PtNi2Ge4 (space group R-3m), -2.4% biaxial strain in the (0001) plane by DFT-LDA => volume 14.3 Å³ per atom
MnPtAl (space group #194) by DFT (r2SCAN) => bulk modulus 155 GPa
Ga3AlTeSe3 (space group #156), (0001)-plane biaxial strain: +0.5% by r²SCANh => calculated band gap 1.40 eV
NbMnNi2 (space group #139) by r²SCAN+rVV10 => volume 12.6 Å³ per atom